DFT results

At the r2SCAN ΔSCF level, a phosphorus-on-silicon substitution adjacent to a vacancy on the carbon sublattice (P_{Si}–V_{C}) in 4H-silicon carbide (4H polytype, charge -1, on the C site with 4 Si at 1.89 Å and the Si site with 4 C at 1.89 to 1.90 Å, atom: P with 3 C at 1.86 to 1.88 Å, part of the defect) (remark: such values missed their lab check, which had only other elements) shows a P 2p binding energy minus that of phosphorus substituting for silicon in charge state +1 of -2.54 eV, a P 2p BE shift due to initial-state effects, relative to the P-on-Si defect at q = +1 of -2.28 eV and a final-state contribution to the P 2p core-level shift relative to P on the Si site in charge state +1 of -0.26 eV.